First-principles data

[r2SCAN+rVV10] H-covered Si(001)-2×1, with its top two layers of Ge, reaction H* + H* → H2(g) (recombinative desorption) at the two atoms of one dimer (Ge-H and Ge-H), slab model with a 2.36 nm² lateral cell (remark: this method missed its lab check on barriers; a higher saddle may lie on the way; a lower path may exist; other bonds change too; the surface rearranged as it relaxed): barrier height = 2.26 eV, reverse barrier height with respect to the products in their adsorbed state = 0.89 eV
[r2SCAN+rVV10] Mo(110) (clean surface), reaction C2H5S* → C2H4 + SH* at a full inhibitor layer of ethanethiol (bound by EtSH → C2H5S* + ½ H2; 5.9 per nm²), 1.54 nm² of surface per supercell (remark: this method missed its lab check on layers' densities and losses): activation energy Ea = 1.38 eV, energy of reaction to the adsorbed products = 1.18 eV, energy of reaction to the separated products = 1.45 eV, energy required to desorb the gaseous product = 0.27 eV
[r2SCAN+rVV10] bare MgO(100), ligand transfer O* + Hacac → O-H* + acac*, which hands acac to a top Mg atom (originally bonded to 5 O), 1.41 nm² cell (remark: not checked against measurements; no saddle was found; the barrier from the intact adsorbed state is unknown): ETS − EIS = 0.00 eV
[optB88-vdW//r2SCAN+rVV10] F-terminated amorphous Al2O3 (7.2 F nm⁻²), reaction HfCl4 → HfCl3* + Cl*, 1.11 nm² of surface per supercell (remark: r2SCAN+rVV10 missed its lab check on barriers; an unconfirmed saddle; includes a rearrangement of the surface; one patch of a glass that a learned potential made; the slab has a lower form): activation barrier from the adsorbed state = 0.20 eV